Relaxed structures from a DFT study of a regular Si-O bond near the interface of SiO2 on Si(001)

They can include metastable forms and reference structures, such as a clean host or a free molecule. Learned potentials proposed many of the starting structures, and made any amorphous part.

A reaction's end (H9NO86Si166), relaxed in r2SCAN:
262
Lattice="12.1738 0 0 0 12.1738 0 -0.3008 0.1299 29.8115" pbc="T T T"
O 5.982 6.08 0.101
Si 9.363 11.264 0.115
O 3.822 1.41 0.205
Si 2.465 8.963 0.398
Si 2.273 0.939 0.535
O 10.423 10.101 0.47
Si 4.495 5.567 0.644
Si 11.732 7.694 0.629
Si 7.119 10.58 0.626
Si 5.299 1.945 0.692
Si 11.916 3.924 0.723
Si 7.47 6.62 0.673
Si 9.57 3.297 0.892
O 9.887 0.314 1.02
Si 2.331 10.997 1.674
Si 3.524 7.357 1.82
Si 6.121 0.099 1.916
Si 1.122 2.449 1.94
Si 7.211 8.6 1.924
Si 10.912 9.449 1.919
Si 8.42 4.973 2.037
Si 12.106 5.883 1.975
Si 4.828 3.751 2.073
Si 9.669 1.41 2.22
Si 4.18 11.578 3.139
Si 5.332 8.026 3.235
Si 0.52 10.435 3.156
Si 2.921 3.156 3.31
Si 1.768 6.657 3.252
Si 9.044 9.11 3.324
Si 7.808 0.706 3.43
Si 11.589 1.8 3.445
Si 6.648 4.298 3.412
Si 10.254 5.571 3.382
Si 1.126 8.566 4.535
Si 3.546 1.235 4.556
Si 5.995 6.196 4.637
Si 4.755 9.821 4.621
Si 10.879 3.695 4.688
Si 2.365 4.934 4.715
Si 8.443 10.977 4.663
Si -0.047 12.125 4.716
Si 7.205 2.495 4.788
Si 9.654 7.36 4.753
Si 1.779 0.624 6.012
Si 5.329 1.85 6.016
Si 0.521 4.324 6.041
Si 4.201 5.546 6.03
Si 11.522 7.989 6.011
Si 2.931 9.174 5.964
Si 6.595 10.385 6.005
Si 10.261 11.573 6.04
Si 9.066 3.088 6.073
Si 7.802 6.753 6.053
Si 5.981 0.036 7.372
Si 9.665 1.245 7.392
Si 1.139 2.47 7.36
Si 4.773 3.694 7.373
Si 8.428 4.919 7.405
Si 12.097 6.153 7.382
Si 3.563 7.37 7.368
Si 7.204 8.577 7.403
Si 10.877 9.773 7.412
Si 2.354 10.981 7.374
Si 7.815 0.655 8.727
Si 11.49 1.873 8.735
Si 2.951 3.099 8.728
Si 6.597 4.286 8.747
Si 10.267 5.54 8.74
Si 1.748 6.745 8.738
Si 4.166 11.591 8.74
Si 5.385 7.953 8.756
Si 9.04 9.164 8.766
Si 0.527 10.41 8.752
Si -0.081 0.07 10.111
Si 3.553 1.268 10.08
Si 7.221 2.474 10.108
Si 10.89 3.709 10.096
Si 2.36 4.917 10.1
Si 5.982 6.106 10.119
Si 9.631 7.322 10.127
Si 1.116 8.563 10.088
Si 4.776 9.779 10.103
Si 8.43 11.017 10.095
Si 5.375 1.867 11.442
Si 2.943 9.152 11.434
Si 6.598 10.41 11.446
Si 1.738 0.688 11.47
Si 9.054 3.116 11.454
Si 0.556 4.294 11.464
Si 4.161 5.51 11.501
Si 7.808 6.693 11.497
Si 11.47 7.94 11.453
Si 10.252 11.647 11.453
Si 2.33 10.987 12.746
Si 5.98 0.061 12.81
Si 9.682 1.323 12.82
Si 4.776 3.66 12.847
Si -0.052 6.112 12.808
Si 3.529 7.356 12.839
Si 7.175 8.564 12.773
Si 10.823 9.783 12.761
Si 1.172 2.504 12.889
Si 8.435 4.874 12.904
Si 7.816 0.762 14.13
Si 8.974 9.208 14.106
Si 0.501 10.359 14.064
Si 4.13 11.568 14.124
Si 11.488 1.946 14.228
Si 10.337 5.506 14.188
Si 1.735 6.698 14.227
Si 5.366 7.993 14.159
Si 3.021 3.038 14.299
Si 6.558 4.25 14.258
Si 9.697 7.403 15.416
Si 8.363 11.088 15.411
Si -0.098 12.182 15.407
Si 5.967 6.181 15.493
Si 1.071 8.566 15.497
Si 4.761 9.795 15.544
Si 3.576 1.114 15.623
Si 2.451 4.91 15.625
Si 7.119 2.405 15.7
Si 10.922 3.746 15.686
Si 7.936 6.583 16.666
Si 6.437 10.945 16.75
Si 10.282 11.442 16.691
Si 1.771 0.107 16.808
Si 11.284 8.459 16.794
Si 2.818 9.351 16.815
Si 8.845 3.531 16.858
Si 5.532 1.066 16.981
Si 0.655 4.413 17.033
Si 4.285 5.569 16.997
O 8.265 5.051 17.153
O 10.741 9.95 17.178
O 2.308 10.818 17.32
H 4.782 4.347 17.701
O 0.446 5.843 17.739
H 10.038 0.119 17.887
O 7.863 7.592 17.976
O 6.904 10.161 18.137
O 1.281 0.762 18.216
O 1.06 3.348 18.212
O 3.043 8.412 18.157
O 11.404 7.849 18.279
O 9.074 2.96 18.388
Si 4.123 7.285 18.63
O 10.538 5.078 18.737
Si 6.995 8.691 18.799
O 5.51 8.09 18.912
Si 11.558 6.365 18.957
Si 1.6 2.094 19.058
Si 4.633 1.356 19.195
O 3.214 2.185 19.267
Si 9.659 3.978 19.509
H 9.247 7.147 19.492
O 4.376 12.021 19.783
O 3.759 6.694 20.127
N 10.064 7.08 20.092
O 5.664 2.13 20.188
O 0.401 6.306 20.231
O 7.751 8.842 20.222
O 8.471 4.678 20.363
H 10.278 8.017 20.405
O 0.797 1.955 20.463
O 10.644 3.23 20.511
H 2.221 10.944 20.601
O 6.125 5.725 20.78
H 9.797 6.538 20.904
H 2.514 7.843 21.045
Si 3.543 11.381 21.042
O 8.057 1.454 21.073
O 10.65 0.751 21.214
Si 11.548 2.113 21.206
O 8.698 11.123 21.155
Si 4.752 6.345 21.384
Si 6.604 2.021 21.498
Si 7.339 4.921 21.479
Si 8.142 9.668 21.562
Si 9.133 0.405 21.679
Si 0.662 6.874 21.706
O 4.357 10.129 21.669
O 1.88 7.931 21.767
O 6.814 3.517 22.087
O 3.401 0.351 22.186
O 5.106 7.691 22.195
O 4.069 5.23 22.331
O 11.532 7.649 22.259
O 9.334 8.961 22.38
O 6.823 9.732 22.472
O 5.91 1.083 22.636
O 0.889 5.577 22.648
Si 5.289 9.238 22.625
O 11.797 2.632 22.718
O 7.878 5.847 22.703
Si 4.378 1.136 23.201
O 3.946 2.687 23.172
O 10.063 4.627 23.219
O 9.015 0.511 23.291
Si 10.469 8.256 23.283
Si 3.939 4.23 23.599
Si 11.044 3.504 23.853
Si 9.002 5.67 23.861
O 9.744 7.079 24.137
Si 1.137 5.264 24.203
O 4.965 9.415 24.208
O 2.54 4.505 24.349
O 11.256 9.247 24.284
O 11.292 0.242 24.488
Si 9.842 0.943 24.603
O 4.261 0.449 24.671
O 10.089 2.536 24.724
O 5.111 4.506 24.691
O -0.021 4.263 24.754
O 1.13 6.652 25.022
O 1.698 12.001 24.968
O 4.827 7.043 25.137
O 8.395 5.117 25.242
Si 5.442 8.501 25.465
O 7.071 8.51 25.609
Si 0.227 12.18 25.626
Si 3.099 12.281 25.75
O 9.053 0.476 25.909
Si 4.981 5.615 25.869
Si 11.183 9.421 25.901
O 9.594 9.446 26.178
O -0.235 10.79 26.362
Si 1.135 7.382 26.464
O 2.278 8.528 26.469
O 0.328 1.355 26.558
O 11.887 8.152 26.643
Si 8.061 9.279 26.648
O 2.926 1.401 26.721
Si 7.778 5.085 26.733
O 3.331 11.008 26.713
O 3.718 5.245 26.785
O 6.314 5.763 26.759
O 7.444 10.769 26.824
O 4.827 8.966 26.893
O 7.485 3.563 27.175
Si 3.33 9.483 27.244
Si 8.265 12.114 27.192
Si 1.578 1.944 27.451
O 1.773 3.562 27.611
O 1.415 6.22 27.577
O 8.766 5.895 27.735
O 7.252 1.051 27.762
Si 2.502 5.016 27.813
O 8.131 8.474 28.046
Si 7.286 2.535 28.4
O 9.317 11.751 28.363
Si 8.741 7.157 28.79
O 3.009 9.391 28.828
O 1.285 1.219 28.873
H -0.16 4.292 29.124
O 5.893 2.648 29.235
H 6.033 10.498 29.193
O 8.564 2.803 29.346
O 3.163 5.167 29.284
O 10.27 7.446 29.311
O 0.669 8.471 29.808

A reaction's end (H9NO86Si166), relaxed in r2SCAN:
262
Lattice="12.1738 0 0 0 12.1738 0 -0.3008 0.1299 29.8115" pbc="T T T"
O 0.978 8.326 0.003
O 5.974 6.066 0.103
Si 9.368 11.248 0.113
O 3.814 1.382 0.22
Si 2.471 8.952 0.414
Si 2.263 0.917 0.54
O 10.423 10.083 0.48
Si 4.487 5.547 0.643
Si 11.739 7.675 0.633
Si 7.121 10.565 0.627
Si 5.291 1.913 0.71
Si 11.911 3.906 0.733
Si 7.465 6.616 0.663
Si 9.564 3.279 0.897
O 9.886 0.299 1.021
Si 2.324 10.98 1.69
Si 3.523 7.336 1.829
Si 6.117 0.071 1.931
Si 1.117 2.43 1.948
Si 7.207 8.586 1.929
Si 10.913 9.427 1.925
Si 8.416 4.965 2.031
Si 12.107 5.865 1.984
Si 4.824 3.732 2.076
Si 9.665 1.391 2.224
Si 5.33 8.007 3.243
Si 0.515 10.415 3.17
Si 4.175 11.556 3.153
Si 2.919 3.137 3.317
Si 1.768 6.637 3.263
Si 9.042 9.089 3.331
Si 7.806 0.685 3.439
Si 6.647 4.283 3.412
Si 10.249 5.553 3.385
Si 11.585 1.78 3.453
Si 1.124 8.546 4.546
Si 3.545 1.217 4.566
Si 5.993 6.176 4.645
Si 4.752 9.799 4.633
Si 10.876 3.677 4.695
Si 2.363 4.913 4.726
Si 8.442 10.957 4.672
Si 12.124 12.107 4.728
Si 7.205 2.48 4.791
Si 9.651 7.34 4.761
Si 1.778 0.606 6.022
Si 5.33 1.833 6.024
Si 4.2 5.526 6.042
Si 11.519 7.968 6.022
Si 2.928 9.152 5.977
Si 6.593 10.366 6.015
Si 9.063 3.07 6.082
Si 0.518 4.304 6.051
Si 7.799 6.733 6.063
Si 10.259 11.554 6.051
Si 9.665 1.226 7.401
Si 1.138 2.452 7.372
Si 4.772 3.674 7.386
Si 8.425 4.9 7.417
Si 12.095 6.133 7.395
Si 3.562 7.35 7.383
Si 7.201 8.556 7.414
Si 10.874 9.753 7.422
Si 2.354 10.962 7.385
Si 5.982 12.192 7.382
Si 7.817 0.636 8.738
Si 11.489 1.854 8.748
Si 2.951 3.076 8.745
Si 6.595 4.27 8.762
Si 10.264 5.52 8.754
Si 1.747 6.723 8.752
Si 5.383 7.936 8.772
Si 9.037 9.143 8.776
Si 0.525 10.39 8.761
Si 4.167 11.571 8.752
Si -0.082 0.049 10.121
Si 3.554 1.243 10.098
Si 7.225 2.455 10.118
Si 10.889 3.689 10.111
Si 2.363 4.896 10.118
Si 5.979 6.09 10.137
Si 9.629 7.303 10.141
Si 1.115 8.546 10.098
Si 4.777 9.763 10.121
Si 8.427 10.995 10.105
Si 2.939 9.135 11.449
Si 1.737 0.658 11.488
Si 5.384 1.842 11.452
Si 9.054 3.1 11.472
Si 0.556 4.274 11.479
Si 4.16 5.492 11.525
Si 7.806 6.677 11.514
Si 11.47 7.923 11.464
Si 6.601 10.394 11.467
Si 10.251 11.623 11.46
Si 9.671 1.294 12.826
Si -0.048 6.098 12.819
Si 7.175 8.547 12.796
Si 10.821 9.764 12.775
Si 2.322 10.959 12.776
Si 5.986 12.22 12.836
Si 1.175 2.48 12.899
Si 4.796 3.634 12.854
Si 8.434 4.862 12.924
Si 3.522 7.345 12.86
Si 8.978 9.195 14.127
Si 0.489 10.321 14.099
Si 4.129 11.55 14.141
Si 7.822 0.743 14.167
Si 11.483 1.903 14.221
Si 10.341 5.508 14.198
Si 5.36 7.979 14.177
Si 3.039 3.008 14.294
Si 6.566 4.228 14.284
Si 1.726 6.688 14.254
Si 9.695 7.397 15.448
Si 8.357 11.061 15.448
Si -0.11 12.153 15.428
Si 5.958 6.163 15.501
Si 3.581 1.099 15.639
Si 2.5 4.888 15.609
Si 1.04 8.537 15.563
Si 4.758 9.782 15.565
Si 7.141 2.393 15.746
Si 10.91 3.71 15.653
Si 7.918 6.592 16.673
Si 10.272 11.429 16.731
Si 1.765 0.1 16.819
Si 2.813 9.344 16.834
Si 6.427 10.928 16.79
Si 8.87 3.553 16.898
Si 0.679 4.318 16.933
Si 11.238 8.447 16.887
Si 5.536 1.057 17.001
Si 4.29 5.581 17.033
O 8.27 5.063 17.144
O 10.738 9.95 17.275
O 2.287 10.808 17.344
O 0.405 5.778 17.604
H 4.783 4.35 17.724
H 10.032 0.133 17.909
O 7.811 7.619 17.938
O 1.258 0.751 18.228
O 1.04 3.341 18.195
O 3.038 8.417 18.177
O 6.87 10.162 18.186
O 9.195 3.095 18.44
O 11.328 7.828 18.401
Si 4.109 7.297 18.689
Si 11.705 6.326 18.847
Si 6.994 8.68 18.838
O 10.364 5.445 18.961
O 5.499 8.093 18.994
Si 1.587 2.091 19.057
Si 4.629 1.372 19.204
O 3.198 2.184 19.248
H 0.419 10.417 19.534
Si 9.65 4.147 19.598
O 4.394 12.043 19.81
O 3.702 6.649 20.129
H 11.313 9.59 20.066
O 5.635 2.176 20.192
O 0.392 6.303 20.187
O 7.816 8.839 20.22
N -0.028 10.079 20.379
O 0.785 1.979 20.462
O 10.743 3.406 20.494
O 8.398 4.661 20.45
H 2.205 11.049 20.568
O 6.061 5.735 20.807
H 11.835 10.905 20.878
O 8.014 1.489 21.066
Si 3.522 11.422 21.054
O 10.605 0.864 21.162
Si 11.535 2.208 21.193
O 8.717 11.157 21.166
H 1.119 8.984 21.287
Si 4.681 6.361 21.396
Si 6.564 2.049 21.51
Si 7.258 4.944 21.537
Si 8.117 9.701 21.558
Si 9.107 0.462 21.669
Si 0.52 6.958 21.662
O 1.541 8.194 21.726
O 4.255 10.145 21.702
O 6.739 3.528 22.137
O 11.201 7.445 22.079
O 3.368 0.388 22.197
O 5.047 7.71 22.198
O 4.026 5.245 22.361
O 6.739 9.803 22.375
O 9.223 9.03 22.502
O 5.887 1.074 22.625
O 0.963 5.735 22.621
Si 5.235 9.257 22.61
O 11.777 2.679 22.719
O 7.757 5.853 22.781
Si 4.367 1.142 23.215
O 3.941 2.691 23.197
O 9.955 4.593 23.213
Si 10.363 8.175 23.235
O 9.025 0.593 23.281
Si 3.91 4.235 23.615
Si 11.012 3.549 23.852
Si 8.921 5.647 23.884
Si 1.142 5.337 24.166
O 9.662 7.05 24.175
O 11.306 9.091 24.194
O 4.966 9.425 24.208
O 2.489 4.484 24.333
O 11.307 0.247 24.442
Si 9.868 0.967 24.602
O 4.272 0.441 24.68
O -0.07 4.389 24.692
O 5.076 4.513 24.713
O 10.143 2.55 24.776
O 1.717 11.997 24.941
O 1.196 6.686 25.034
O 4.802 7.051 25.156
O 8.355 5.07 25.273
Si 5.434 8.507 25.463
O 7.062 8.494 25.598
Si 0.237 12.151 25.582
Si 11.194 9.356 25.801
Si 3.102 12.276 25.751
O 9.09 0.47 25.905
Si 4.954 5.622 25.887
O 9.601 9.428 26.06
O -0.225 10.732 26.251
Si 1.134 7.377 26.488
O 2.267 8.529 26.535
O 0.326 1.301 26.555
O 11.87 8.124 26.626
Si 8.089 9.262 26.598
O 2.92 1.397 26.718
O 3.315 11.011 26.73
Si 7.741 5.065 26.759
O 3.683 5.247 26.791
O 6.284 5.76 26.785
O 7.479 10.753 26.796
O 4.83 8.983 26.895
O 7.439 3.547 27.203
Si 8.293 12.097 27.179
Si 3.335 9.489 27.271
Si 1.565 1.918 27.45
O 1.748 3.54 27.615
O 1.383 6.201 27.596
O 7.272 1.024 27.757
Si 2.473 4.998 27.82
O 8.745 5.864 27.757
O 8.196 8.469 28.001
Si 7.281 2.501 28.412
O 9.334 11.728 28.361
Si 8.748 7.149 28.781
O 1.28 1.198 28.876
O 3.036 9.403 28.863
H -0.164 4.274 29.135
H 6.037 10.481 29.193
O 5.891 2.594 29.253
O 3.148 5.143 29.29
O 10.275 7.417 29.323
O 8.562 2.779 29.353

A reaction's end (H9NO86Si166), relaxed in r2SCAN:
262
Lattice="12.1738 0 0 0 12.1738 0 -0.3008 0.1299 29.8115" pbc="T T T"
O 0.972 8.321 -0.001
O 5.985 6.065 0.102
Si 9.362 11.24 0.126
O 3.815 1.387 0.211
Si 2.469 8.94 0.406
Si 2.266 0.921 0.545
O 10.423 10.081 0.486
Si 4.498 5.544 0.64
Si 11.733 7.67 0.633
Si 7.118 10.56 0.641
Si 5.294 1.918 0.701
Si 11.915 3.903 0.736
Si 7.471 6.613 0.678
Si 9.566 3.279 0.895
O 9.884 0.3 1.018
Si 2.33 10.976 1.681
Si 3.525 7.33 1.825
Si 6.118 0.077 1.93
Si 7.21 8.582 1.941
Si 10.915 9.422 1.93
Si 1.121 2.43 1.956
Si 8.421 4.96 2.041
Si 12.107 5.863 1.986
Si 4.83 3.731 2.076
Si 9.667 1.392 2.224
Si 5.329 8.001 3.246
Si 0.522 10.413 3.167
Si 4.178 11.556 3.152
Si 2.925 3.137 3.321
Si 1.77 6.636 3.263
Si 9.047 9.089 3.339
Si 7.81 0.686 3.441
Si 6.65 4.28 3.418
Si 10.254 5.552 3.393
Si 11.586 1.781 3.456
Si 1.131 8.546 4.547
Si 3.551 1.217 4.569
Si 4.755 9.798 4.632
Si 10.88 3.678 4.703
Si 2.369 4.914 4.728
Si 5.996 6.174 4.652
Si 8.447 10.959 4.677
Si -0.043 12.107 4.727
Si 7.21 2.478 4.798
Si 9.657 7.34 4.768
Si 1.785 0.607 6.026
Si 5.336 1.831 6.03
Si 4.204 5.525 6.049
Si 11.528 7.97 6.026
Si 2.934 9.154 5.979
Si 6.597 10.363 6.016
Si 9.067 3.074 6.091
Si 0.526 4.304 6.055
Si 7.804 6.736 6.069
Si 10.267 11.556 6.054
Si 9.674 1.229 7.407
Si 1.148 2.453 7.377
Si 4.778 3.672 7.393
Si 8.429 4.906 7.426
Si -0.069 6.135 7.399
Si 3.569 7.353 7.386
Si 7.208 8.559 7.421
Si 10.884 9.755 7.426
Si 2.361 10.963 7.391
Si 5.985 12.186 7.385
Si 7.822 0.631 8.735
Si 11.501 1.857 8.754
Si 2.959 3.074 8.755
Si 6.595 4.28 8.772
Si 10.275 5.523 8.757
Si 1.755 6.729 8.758
Si 5.386 7.941 8.778
Si 9.05 9.144 8.78
Si 0.534 10.392 8.769
Si 4.173 11.569 8.762
Si -0.072 0.051 10.13
Si 3.561 1.239 10.111
Si 7.231 2.454 10.107
Si 10.904 3.693 10.115
Si 2.375 4.902 10.12
Si 9.645 7.305 10.145
Si 1.124 8.548 10.11
Si 4.786 9.764 10.136
Si 8.444 10.998 10.108
Si 5.979 6.104 10.153
Si 1.743 0.652 11.507
Si 5.393 1.862 11.452
Si 9.06 3.085 11.454
Si 0.575 4.287 11.484
Si 4.15 5.517 11.547
Si 7.82 6.68 11.512
Si 11.483 7.925 11.479
Si 2.944 9.14 11.467
Si 6.623 10.39 11.468
Si 10.267 11.618 11.474
Si 6.014 0.061 12.814
Si 9.687 1.297 12.83
Si -0.052 6.093 12.836
Si 7.22 8.553 12.802
Si 10.815 9.756 12.796
Si 2.319 10.95 12.808
Si 1.187 2.489 12.9
Si 4.799 3.658 12.86
Si 8.447 4.841 12.891
Si 3.498 7.366 12.91
Si 0.472 10.316 14.138
Si 4.162 11.578 14.113
Si 7.841 0.732 14.17
Si 11.503 1.917 14.226
Si 10.307 5.525 14.175
Si 5.397 7.978 14.155
Si 9.025 9.117 14.18
Si 3.04 3.042 14.3
Si 6.588 4.239 14.264
Si 1.678 6.724 14.328
Si 8.416 11.043 15.437
Si -0.077 12.171 15.433
Si 6.063 6.192 15.489
Si 9.982 7.424 15.491
Si 4.865 9.825 15.502
Si 3.635 1.132 15.616
Si 10.933 3.74 15.634
Si 2.513 4.924 15.64
Si 7.163 2.406 15.73
Si 1.02 8.598 15.69
Si 8.106 6.624 16.561
Si 10.271 11.562 16.746
Si 1.834 0.141 16.781
Si 2.953 9.393 16.755
Si 6.497 10.943 16.789
Si 8.898 3.562 16.872
Si 5.569 1.064 17.011
Si 0.67 4.385 16.957
Si 4.373 5.579 16.989
O 8.357 5.091 17.128
O 2.418 10.862 17.324
O 10.683 10.159 17.512
O 0.327 5.859 17.64
Si 11.853 9.047 17.635
H 4.837 4.347 17.698
H 9.97 0.416 17.781
O 7.988 7.655 17.866
O 3.248 8.488 18.112
O 1.302 0.808 18.178
O 1.023 3.42 18.247
O 6.892 10.138 18.188
H 9.97 7.734 18.287
O 9.154 3.045 18.416
Si 4.222 7.286 18.624
N 10.92 7.841 18.663
Si 7.104 8.646 18.786
H 1.336 10.066 18.769
Si 11.65 6.236 18.939
O 0.621 9.439 18.933
O 5.657 7.971 18.983
Si 1.589 2.131 19.05
O 10.366 5.32 19.084
Si 4.616 1.373 19.208
O 3.202 2.224 19.262
Si 9.586 4.016 19.635
H 10.82 8.313 19.567
O 4.324 12.044 19.811
O 3.725 6.681 20.063
O 5.641 2.131 20.216
O 0.433 6.362 20.206
O 7.954 8.778 20.167
O 0.775 1.959 20.447
O 10.659 3.27 20.539
O 8.331 4.569 20.452
H 2.13 11.036 20.585
O 6.019 5.67 20.841
O 8.025 1.466 21.118
O 8.695 11.125 21.108
Si 3.47 11.405 21.05
O 10.621 0.772 21.211
Si 11.536 2.121 21.217
H 2.027 8.539 21.241
Si 4.634 6.332 21.367
Si 6.56 2.007 21.542
Si 8.119 9.671 21.51
Si 7.223 4.89 21.563
Si 9.108 0.397 21.677
Si 0.545 6.935 21.716
O 4.163 10.076 21.659
O 1.818 7.899 21.927
O 11.316 7.705 21.992
O 3.339 0.336 22.223
O 6.713 3.483 22.189
O 5.009 7.668 22.188
O 6.685 9.767 22.225
O 3.907 5.224 22.297
O 9.18 9.035 22.534
O 5.86 1.033 22.643
Si 5.202 9.223 22.554
O 11.796 2.626 22.734
O 0.696 5.667 22.689
O 7.774 5.828 22.766
Si 4.337 1.12 23.221
O 3.9 2.668 23.163
O 9.963 4.542 23.179
Si 10.393 8.236 23.213
O 8.998 0.447 23.292
Si 3.833 4.218 23.562
Si 10.981 3.477 23.849
Si 8.961 5.627 23.848
O 9.774 7.005 24.066
Si 1.037 5.269 24.215
O 11.299 9.131 24.218
O 4.991 9.426 24.157
O 2.408 4.445 24.281
O 11.292 0.225 24.46
Si 9.829 0.894 24.596
O 5.007 4.525 24.642
O 4.245 0.442 24.694
O 10.05 2.488 24.717
O -0.135 4.289 24.766
O 1.692 11.992 24.96
O 1.134 6.628 25.061
O 4.791 7.058 25.116
O 8.405 5.103 25.261
Si 5.43 8.509 25.427
O 7.057 8.49 25.585
Si 0.216 12.152 25.608
Si 4.928 5.62 25.834
Si 11.177 9.367 25.832
Si 3.078 12.273 25.767
O 9.069 0.423 25.915
O 9.58 9.414 26.072
O -0.248 10.74 26.296
Si 1.114 7.365 26.498
O 2.254 8.514 26.498
O 0.307 1.312 26.566
O 11.857 8.125 26.638
Si 8.067 9.254 26.609
O 2.903 1.396 26.73
Si 7.744 5.063 26.732
O 3.657 5.256 26.745
O 6.272 5.728 26.712
O 3.29 11.003 26.737
O 7.448 10.739 26.813
O 4.814 8.985 26.852
O 7.453 3.542 27.177
Si 8.269 12.079 27.197
Si 3.318 9.472 27.252
Si 1.551 1.927 27.46
O 1.744 3.549 27.609
O 1.384 6.209 27.619
O 7.264 1.026 27.76
Si 2.478 5.002 27.814
O 8.718 5.867 27.752
O 8.17 8.458 28.008
Si 7.283 2.51 28.403
O 9.316 11.71 28.369
Si 8.738 7.143 28.789
O 3.026 9.364 28.841
O 1.269 1.211 28.886
H -0.158 4.272 29.139
O 5.89 2.608 29.241
H 6.037 10.474 29.204
O 8.561 2.793 29.344
O 3.182 5.138 29.267
O 10.27 7.415 29.315
